First-principles data

Calculations on a Ge dangling bond (backed by two Ge and one Si) (charge 0; spin moment 1 μB; 0.5 Å into the Si0.25Ge0.75 from the interface; nearest its centre are Ge at 0.0 Å, Si at 2.5 Å and Ge at 2.5 Å) in a stack of SiO2 on unstrained Si0.25Ge0.75(001) with PBEsol on HSE06 geometries (remark: atoms' shifts narrowly missed their lab check; one small model of the interface; the alloy is an ordered stand-in) yield a change in initial-state Ge 2p binding energy caused by the defect at one atom 0.0 Å from its centre of -0.03 eV, a change in initial-state Si 2p binding energy caused by the defect at one atom 2.5 Å from its centre of 0.01 eV, a defect-induced ΔE_B(Ge 2p) (initial state, averaged over 2 atoms 2.5 Å from the defect center) of -0.01 eV, a change in initial-state O 1s binding energy caused by the defect at one atom 3.3 Å from its centre of 0.02 eV, a defect-induced ΔE_B(O 1s) (initial state, averaged over 2 atoms 3.4 Å from the defect center) of 0.01 eV and a change in initial-state O 1s binding energy caused by the defect at one atom 3.5 Å from its centre of -0.03 eV.

With PBEsol on HSE06 geometries, we obtain for a Ge dangling bond (backed by three Ge) (charge -1; 0.5 Å into the Ge from the interface; nearest its centre are Ge at 0.0 Å, Ge at 2.5 Å and Ge at 2.5 Å) in a stack of GeO2 layer on the (110) surface of germanium (remark: atoms' shifts narrowly missed their lab check; one small model of the interface) an initial-state Ge 2p core-level shift (CLS) in binding energy due to the defect for a single atom at 3.9 Å from its centre (lower in value of 2 inequivalent sites there) of -0.33 eV, a defect-induced chemical shift of the germanium 2p binding energy (initial state, one atom, higher-valued of 2 environments at 3.9 Å from the defect centre) of -0.27 eV, a change in initial-state O 1s binding energy caused by the defect at one atom 4.0 Å from its centre of -0.25 eV, a change in initial-state Ge 2p binding energy caused by the defect at one atom 4.0 Å from its centre of -0.31 eV, a change in initial-state Ge 2p binding energy caused by the defect at one atom 4.1 Å from its centre of -0.26 eV and a change in initial-state O 1s binding energy caused by the defect at one atom 4.1 Å from its centre of -0.21 eV.